{"formula": "Cu3Zn", "sg": "No. 225", "xc": "r2SCAN", "density ρ [g/cm3]": 8.918, "average distance from each atom to its closest neighbor [angstrom]": 2.492, "cell length a [angstrom]": 5.756, "mean Zn-site bond distance (CN = 8) [angstrom]": 2.492}
{"formula": "rock-salt AsY", "sg": "No. 225", "xc": "HSE06", "calculated energy band gap [eV]": 0.00}
{"formula": "BaF6Pt", "sg": "No. 166", "xc": "AM05", "cell volume per atom [Å^3/atom]": 14.9}
{"formula": "C3GeSi10", "sg": "R3m", "xc": "PBEsol", "cell volume per atom [Å^3/atom]": 15.6}
{"formula": "CaMgSn2O6", "sg": "Imm2", "xc": "r2SCAN", "density ρ [g/cm3]": 5.537, "average distance from each atom to its closest neighbor [angstrom]": 2.071, "cell length a [angstrom]": 5.653, "lattice parameter b [angstrom]": 7.817, "c lattice constant [angstrom]": 5.399, "average distance d_avg from Ca to the 5 nearest atoms [angstrom]": 2.370}
{"formula": "RbCdP", "sg": "P4/nmm", "xc": "PBEsol", "hole effective mass mh* harmonically averaged over directions [m0]": 0.463, "isotropic shear modulus μ (Hill approximation) [GPa]": 17.37, "VRH-averaged elastic modulus E [GPa]": 43.17, "C11 [GPa]": 69.21, "C12 [GPa]": 13.96}
{"formula": "AlInS4Zn", "sg": "No. 82", "xc": "PET-OMat-S (machine-learned potential)", "bulk elastic modulus [GPa]": 38}
{"formula": "Pd2Ni3In3", "sg": "P-62m", "xc": "r2SCAN", "density ρ [g/cm3]": 9.471, "average distance from each atom to its closest neighbor [angstrom]": 2.540, "cell length a [angstrom]": 6.374, "c lattice constant [angstrom]": 3.655, "mean Ni-site bond distance (CN = 12) [angstrom]": 2.879}
{"formula": "AgLa2Y", "sg": "No. 99", "case": "at the lattice parameters of MgLa2Y", "xc": "r2SCAN", "average distance from each atom to its closest neighbor [angstrom]": 3.347, "mean Ag-site bond distance (CN = 12) [angstrom]": 3.427}
{"formula": "AlMg4Sn", "sg": "No. 123", "xc": "vdW-DF2", "cell volume per atom [Å^3/atom]": 26.8}
{"formula": "ordered Hg0.25Cd0.75S0.5Se0.5", "sg": "No. 25", "xc": "MACE-MPA-0 (machine-learned potential)", "min. optical phonon freq. at Γ (imag. as negative) [cm-1]": 22.16}
{"formula": "AsLaRu2Si", "sg": "No. 107", "xc": "r2SCAN+SOC", "mean density of states in a window of roughly ±0.2 eV centred on EF [states/eV per atom]": 0.426}